DFT results

gaseous LaO(OH), name: hydroxooxolanthanum by r2SCAN-D4//ωB97X-D3(BJ) (remark: not checked against measurements) -> first vertical ionization energy 8.28 eV, adiabatic ionization potential 8.06 eV, EA_vert 0.64 eV, electron affinity (adiabatic) 0.64 eV, anion vertical detachment energy 0.75 eV
[Mo(OH)2(H2O)4]+ in water, S = 3/2 state in an octahedral environment by ωB97M-V/SMD//B3LYP-D4 with no outer waters -> net atomic charge of molybdenum from intrinsic atomic orbitals 1.47 e, average net charge per water ligand from IAO population analysis 0.17 e, mean q_IAO per OH ligand -0.58 e, partial charge on the most positive H atom from intrinsic atomic orbital analysis 0.442 e, Mo atomic spin density 2.80
a-InGaZnO (In:Ga:Zn = 2:2:1), O atom (bonded to 2 In and 1 Ga; 3.36 Å from the defect) at interstitial H (charge +1; as a hydroxyl; nearest metals Ga at 2.2 Å, Ga at 2.5 Å, Ga at 2.7 Å, In at 2.8 Å and Ga at 3.3 Å) by HSE06 on r2SCAN geometries (remark: such values missed their lab check; a learned potential made the glass) -> ¹⁷O quadrupole coupling constant (C_Q) 5.60 MHz
amorphous In-Ga-Zn oxide (In:Ga:Zn = 4:2:3), O atom (neighbours Zn at 1.89 Å (which has 4 O), Zn at 1.96 Å (4 O), In at 2.05 Å (4 O), In at 2.62 Å (6 O); 1.84 Å from the defect) at an O vacancy (charge +2; the missing O was bonded to 2 In, 1 Ga and 1 Zn; nearest metals Zn at 2.0 Å, In at 2.2 Å, Ga at 2.3 Å, In at 2.6 Å and Zn at 3.1 Å), 1 eV broadening, energy scale calibrated to ZnO's measured peak by r2SCAN with half a core hole (remark: not checked against measurements; a learned potential made the glass) -> O K-edge absorption intensity at the top of peak 1 of 3 (as a cross section) 0.90 Mb, O K-edge XANES peak height (absolute cross section, 2nd of 3 peaks) 1.10 Mb, photoabsorption cross-section σ at the 3rd of 3 O K-edge peaks 0.75 Mb